Simulation summary

## SiC, Ru migration by the interstitial mechanism, 3C, charge +2
CCSD(T) embedded in RPA+ results
remark: this method missed its lab check
ΔE$_{m}$ for three-dimensional migration: 3.56 eV

## Pt$_{3}$MgO$_{6}$ in #65, vacant O site (Va$_{\mathrm{O}}$), 8p site (0.21, 0.37, 0)
DD-RSH-CAM results
remark: further charges may be stable
trap level E$_{t}$ − E$_{v}$ (-1/0): 0.35 eV
trap depth E$_{c}$ − E$_{t}$ (-1/0): 1.13 eV

## AlCdSbTe in #160, H interstitial (H$_{\mathrm{i}}$), at the allowed chemical potentials that minimize its formation energy
r2SCAN+rVV10 with HSE06 band edges results
defect formation energy E^f for a mid-gap Fermi level: 1.84 eV

## PtFe$_{2}$Ti in #123, (001) facet, top layer 2 Fe, then TiPt
r²SCAN results
work function Φ: 4.37 eV